Calculated properties

orthorhombic Ca₃SiO (Imma), Hf-for-Ca substitution (10-fold site), substitution level 1/18 by GAM -> calculated E_LUMO − E_HOMO 0.000 eV
triclinic Al₂Ga₅As₄Sb₃ (P1), neutral antisite Sb on the Ga sublattice (site 5 of 5), 42 atoms/cell by DFT (r2SCAN) -> calculated E_LUMO − E_HOMO 0.000 eV
CuAu-type InCuS₂, Ni-for-In substitution, substitution level 1/8 by PBEsol+U -> calculated E_LUMO − E_HOMO 0.000 eV
monoclinic TaCuO₃ (C2/m), vanadium-for-Ta substitution (site 1 of 2), 25% V doping by DFT (PBEsol) -> calculated E_LUMO − E_HOMO 0.749 eV
Al7P6As (Imm2), neutral P vacancy (site 1 of 3), 28-atom cell by DSH -> calculated E_LUMO − E_HOMO 0.000 eV
KCuS (P63/mmc), neutral S-on-Cu antisite, 24-atom cell by WC -> calculated E_LUMO − E_HOMO 0.000 eV
Cu3N (Pm-3m), As substituting for Cu, 4.17% As by DFT (LDA) -> calculated E_LUMO − E_HOMO 0.000 eV
rhombohedral Ga₄HgSb₄Se (R3m), Ge-for-Ga substitution (site 4 of 4), substitution level 1/16 by DFT (PBEsol) -> calculated E_LUMO − E_HOMO 0.000 eV
rhombohedral Zn₅Cd₂S₅Te₂ (R3m), N-for-S substitution (site 1 of 5), substitution level 1/15 by hybrid DFT (HSE06) -> calculated E_LUMO − E_HOMO 0.000 eV
corundum-type In₂S₃, Cu-for-In substitution, substitution level 1/12 by hybrid DFT (HSE06) -> calculated E_LUMO − E_HOMO 0.873 eV, total spin moment ms of the cell 2 Bohr magnetons, largest on-site spin moment 0.580 Bohr magnetons
tetragonal SnCs₂Cl₄Br₂ (I4/mmm) by DD-r2SCANH -> calculated E_LUMO − E_HOMO 4.973 eV
zircon-type VLuO₄ (I4₁/amd), Au-for-vanadium substitution, substitution level 1/8 by DFT (PBEsol) -> calculated E_LUMO − E_HOMO 1.136 eV
rhombohedral OsBaF₆ (R3̄m), Ca-for-Ba substitution, substitution level 1/4 by HSE12 -> calculated E_LUMO − E_HOMO 2.818 eV, total spin moment ms of the cell 8 Bohr magnetons, largest on-site spin moment 1.266 Bohr magnetons
tetragonal VSc₂O₅ (I4̄), In-for-vanadium substitution (4-fold site), substitution level 1/5 by hybrid DFT (HSE06) -> calculated E_LUMO − E_HOMO 0.000 eV, total spin moment ms of the cell 3 Bohr magnetons, largest on-site spin moment 0.789 Bohr magnetons
triclinic V₂Sr₂O₇ (P1̄), neutral interstitial Sr, 44 atoms/cell by DFT (r2SCAN) -> calculated E_LUMO − E_HOMO 0.125 eV
cubic TaCoSr₂O₆ (Fm3̄m) by hybrid DFT (HSE06) (remark: doubtful: the cells may be in different spin or electronic states, so their differences needn't come from the stated change) -> calculated E_LUMO − E_HOMO 3.971 eV
trigonal Al₃In₃NP₅ (P3m1) by DFT (LDA) -> calculated E_LUMO − E_HOMO 0.000 eV
tavorite-type CoLiSO₄F, Fe-for-Co substitution (site 1 of 2), substitution level 1/4 by hybrid DFT (HSE06) -> calculated E_LUMO − E_HOMO 3.365 eV, total spin moment ms of the cell 13 Bohr magnetons, largest on-site spin moment 3.590 Bohr magnetons
Hg7ZnSe3Te5 (Cm), neutral Hg vacancy (site 2 of 7), 48-atom cell by hybrid DFT (HSE06) -> calculated E_LUMO − E_HOMO 0.000 eV
HfZrTiS6 (P3m1), P substituting for S (site 1 of 6), 1 in 24 by HSE06+D3(BJ) -> calculated E_LUMO − E_HOMO 0.000 eV
monoclinic V₂HfO₆ (C2/m), Fe-for-vanadium substitution, substitution level 1/6 by r2SCAN+rVV10 -> calculated E_LUMO − E_HOMO 0.249 eV
GeSi6 (R-3m), neutral Si vacancy (site 3 of 6), 42-atom cell by GFN1-xTB (tight binding) (remark: doubtful: a label or description may not fit the structure that was computed) -> calculated E_LUMO − E_HOMO 0.000 eV
trigonal AlGa₂Sb₃ (P31m) by N12 -> calculated E_LUMO − E_HOMO 0.149 eV
tetragonal PbSe₂ (I4/mcm), Ge-for-Se substitution, substitution level 1/16 by DFT (r2SCAN) -> calculated E_LUMO − E_HOMO 0.000 eV
monoclinic Al₃N₂P (Cm), neutral N vacancy (site 1 of 4), 36 atoms/cell by r2SCAN+D4 -> calculated E_LUMO − E_HOMO 0.000 eV
orthorhombic ZnSnSe₂ (Pmmn) by DFT (PBEsol) -> calculated E_LUMO − E_HOMO 0.000 eV
cubic double perovskite BiLuBa₂O₆, neutral Ba vacancy, 30 atoms/cell by DFT (LDA) -> calculated E_LUMO − E_HOMO 0.000 eV
α-V₂O₅ (Pmmn), Cu-for-vanadium substitution, substitution level 1/8 by hybrid DFT (HSE06) -> calculated E_LUMO − E_HOMO 1.783 eV, total spin moment ms of the cell 2 Bohr magnetons, largest on-site spin moment 1.324 Bohr magnetons
FeSi-type RuGe, Sn-for-Ge substitution, 12.5% Sn doping by DFT (PBEsol) -> calculated E_LUMO − E_HOMO 0.097 eV
rhombohedral ordered CdS₀.₇₅Se₀.₂₅ (R3m), In-for-Cd substitution (site 1 of 8), substitution level 1/24 by hybrid DFT (HSE06) -> calculated E_LUMO − E_HOMO 0.000 eV
In3GaP2Sb2 (P3m1) by DFT (LDA) -> calculated E_LUMO − E_HOMO 0.000 eV
cubic RhNaFr₂F₆ (Fm3̄m), S-for-F substitution, substitution level 1/18 by HISS -> calculated E_LUMO − E_HOMO 0.000 eV